Calculated properties

Within GFN1-xTB (tight binding), NiSi<sub>2</sub> (Fm-3m) (under uniaxial strain of -2% in the [001] direction) is found to have a strain energy of -0.257 meV/atom and a uniaxial stress (tension positive) of 0.032 GPa.
ScCdSi (P-6m2) was studied in DFT-r2SCAN, where its electronic DOS in a window of about ±0.4 eV centered on the Fermi energy equals 0.444 states/eV per atom and its max. Γ phonon freq. (computed cell) equals 298.0 1/cm.
TaAs (I4<sub>1</sub>md) was studied in DFT (LDA), where its atomic volume equals 17 Å3/atom.
TaMoSe<sub>4</sub> (Pm) was studied in DFT (LDA) (remark: doubtful: it includes the strain energy of another functional's geometry), where its E<sub>f</sub> equals -0.8 eV atom⁻¹.
Within rSCAN, TiSiO<sub>4</sub> (P6<sub>3</sub>mc) (remark: doubtful) is found to have a m<sub>h</sub>* (harmonic average over directions) of 1.808 m_0.
Ti<sub>2</sub>W<sub>2</sub>C<sub>3</sub>N (Fmm2) was studied in MACE-MPA-0 (machine-learned potential), where its atomic volume equals 10 Å3/atom.
c-BN (under uniaxial strain of -1.2% in the [110] direction) was studied in DFT-PBE, where its strain energy equals 2.459 meV/atom and its uniaxial stress (tension positive) equals -10.95 GPa.
Mn<sub>3</sub>ISn<sub>2</sub>N (R3m) was studied in DFT-PBEsol, where its ρ equals 8.021 g/cc, its average nearest-neighbor distance equals 2.174 Å, its unit-cell parameter a equals 5.450 Å, its c-axis length equals 13.11 Å and its mean distance between the Mn site and its first-shell neighbors equals 1.892 Å.
Within DFT-PBE, NaBaNbBiO<sub>6</sub> (F-43m) (pressurized to 4 GPa) is found to have an electronic DOS in a window of about ±0.2 eV centered on the Fermi energy of 0.177 states/eV per atom.
Within DFT-PBE, MnCoNi<sub>6</sub> (Pmm2) (under uniaxial strain of +3% in the [001] direction) is found to have a total magnetic moment per atom of 1.1 μB/atom.
GeSSe (Cc) (under uniaxial strain of -1% in the [001] direction) was studied in DFT-PBE, where its strain energy equals 0.406 meV/atom and its uniaxial stress (tension positive) equals -0.357 GPa.
Within PBEsol+D3, K<sub>2</sub>CaC<sub>2</sub>O<sub>6</sub> (R-3m) (biaxial ε<sub>∥</sub> = -1.5%, (0001) plane) is found to have a conduction-band effective mass of 0.89 m_0.